rocksalt CsCl (Fm-3m), (0 0 1) facet, 7.1 Å slab / rVV10 (remark: doubtful: it includes the strain energy of another functional's geometry) / surface energy 0.17 J/m²
Mg2Sn (P-62m), (10-10) surface, 4.9 Å film / AM05 (remark: doubtful: it includes the strain energy of another functional's geometry) / surface energy 0.56 J/m²
B20 NiSi, (0 0 1) facet, 11.3 Å slab / PET-OMat-S (machine-learned potential) / surface energy 0.83 J/m²
Bi3 Pt2 Sb1 (R-3), (0001) facet, 11.9 Å slab / PET-OMat-S (machine-learned potential) / surface energy 0.70 J/m²
wolframite-type MgWO4 (P2/c), (010) surface, 5.8 Å film / PBEsol (remark: doubtful: it includes the strain energy of another functional's geometry) / surface energy 0.63 J/m²
Nb1 Re1 Si1 (P-62m), (10-10) facet, 17.9 Å slab / MACE-MPA-0 (machine-learned potential) / surface energy 2.60 J/m²
Ag2 Co1 Sn2 (P-6m2), (11-20) facet, 6.6 Å slab / PBEsol / surface energy 1.06 J/m²
hcp Cu (P63/mmc), (0001) facet, 10.3 Å slab / PBEsol / surface energy 1.63 J/m² [lab value: Cu (fcc, Fm-3m): mean surface energy 1.7 J/m²]
Nb3N5 (Cmcm), (001) surface, 5.2 Å film / PBE / surface energy 1.50 J/m²
C3 Nb2 Ta1 (I4/mmm), (0 0 1) facet, 6.7 Å slab / PBE (remark: doubtful: it includes the strain energy of another functional's geometry) / surface energy 1.45 J/m²
Al1 N1, (10-10) facet, 5.4 Å slab / SCAN (remark: doubtful: it includes the strain energy of another functional's geometry) / surface energy 2.26 J/m²
Mn2SbBi (P-6m2), (11-20) surface, 6.3 Å film / SevenNet-l3i5 (machine-learned potential) / surface energy 0.84 J/m²